* Al₂Sc (space group Fd3̄m), unsupported 0.36-nm-thick nanosheet with (110) faces, made, 3 atomic layers, symmetric Al termination: RPBE on rescaled r2SCAN geometries (remark: not checked against measurements) excess energy with respect to bulk at 0 K with metallic aluminum as the reference for surplus atoms 0.824 eV per atom, nominal-area surface energy γ (0 K, excess atoms at the chemical potential of bulk Al metal) 1.28 J/m²